Computed values

Calculations on Li1 O4 Pt1 Rb3 (C2/c, No. 15) with r2SCAN shifted to the HSE06 gap yield an onset of direct absorption at 10 per μm of 2.30 eV. With GW (G₀W₀@r2SCAN), we obtain for Cd1 Cu2 S3 Se1 Si1 (Cm, No. 8) a calculated least direct gap of 2.11 eV, a calculated band gap with spin-orbit coupling of 2.10 eV and a calculated least direct gap with spin-orbit coupling of 2.10 eV. With r2SCAN with HSE06 band edges, we obtain for Mg on In's site in Ba2InNbO6 (Fm-3m) (in the growth that favours it most) a formation energy with Fermi level at valence band top (charge -1) of 2.04 eV. With r2SCAN meta-GGA, we obtain for CaAgBiS3 (P21/m) an electron polaron mass of 0.62 m_e.